## triclinic C14H8Br6 (space group P-1)
r²SCAN + spin-orbit coupling results
valence-band spin splitting: 0.00 meV
α (VB spin splitting): 0.00 eV Å
energy separation of the spin-split conduction bands: 0.00 meV
conduction-band spin-splitting coefficient α: 0.00 eV Å

## rhombohedral lanthanum chromium borate (LaCr3(BO3)4) (space group R32)
r²SCAN+U results
in-plane (ab) hole effective mass: 3.8 m0
hole mass parallel to the c-axis: 3.5 m0

## orthorhombic VCoP (space group Pnma)
DFT-r2SCAN results
average Bader charge of V: 1.18 e
average Bader charge of Co: -0.14 e
average Bader charge of P: -1.04 e

## Ca2Cu7Al (space group P-4m2)
DFT-r2SCAN results
interband ε2 at 3 eV: 5.7
interband ε2 at 5 eV: 4.1